## monoclinic ZrO2 (space group P21/c), Au on Zr's site, charge +2, spin 1/2, about C1 symmetry, nucleus: O with 3 Zr at 2.17 to 2.24 Å, with the most spin
DFT-HSE06 results
isotropic ¹⁷O hyperfine coupling a: -48.6 MHz
axial ¹⁷O hyperfine coupling b (A∥ = a + 2b): -122 MHz
quadrupole coupling eQVzz/h of ¹⁷O: -13.4 MHz
field-gradient asymmetry η: 0.05
net spin on the atom (in its Voronoi cell): 0.805 electrons
net s spin on the atom (in its PAW sphere): 0.012 electrons

## theta-aluminium oxide, F–N complex (F_O–N_O), charge +1, spin 1/2, on the O site with 3 Al at a mean 1.83 Å and the O site with 3 Al at a mean 1.79 Å, about C1 symmetry, nucleus: O with 3 Al at 1.73 to 1.90 Å, 2.84 Å from the atom with the most spin
DD-PBE0 on HSE06 geometries results
isotropic ¹⁷O hyperfine coupling a: -6.50 MHz
axial ¹⁷O hyperfine coupling b (A∥ = a + 2b): -4.19 MHz
quadrupole coupling eQVzz/h of ¹⁷O: 3.65 MHz
net spin on the atom (in its Voronoi cell): 0.023 electrons

## baddeleyite-type hafnium dioxide, Mg–Y complex (Mg_Hf–Y_Hf), charge 0, spin 1/2, about C1 symmetry, nucleus: O with 3 Hf at 2.05 to 2.14 Å, 3.28 Å from the atom with the most spin
r2SCAN on HSE06 geometries results
remark: in a test radical the isotropic part was over 25% off the all-electron value
isotropic ¹⁷O hyperfine coupling a: -20.7 MHz
axial ¹⁷O hyperfine coupling b (A∥ = a + 2b): -16.8 MHz